crystal	space group	theory	net magnetic moment μ [Bohr magnetons per atom]
Al₂VO(BO₃)₂	#155	r2SCAN+U	0.00